Simulation summary

We ran BEEF-vdW on tetragonal Co2Pt (space group I4/mmm) and found that its density of states within about 0.2 eV of the Fermi energy is 0.883 states/eV per atom, its Fermi-surface average of v_F is 3.888 10⁵ m/s, its electron spin polarization in an energy window around E_F is -60.28 % and its max. atomic spin moment m_s is 1.744 μB. When orthorhombic Sc3FeAg2 (space group Cmmm) is calculated with SevenNet-0 (machine-learned potential), the ΔE_f is -0.27 eV per atom. We ran PET-OMat-S (machine-learned potential) on TaTiP2 (space group Pc) and found that its volume per atom is 15.7 Å³ per atom. When La3InGe (space group Fmmm) is calculated with MACE-MPA-0 (machine-learned potential) (remark: without LO-TO splitting), the highest Γ-point phonon frequency is 158 cm^-1.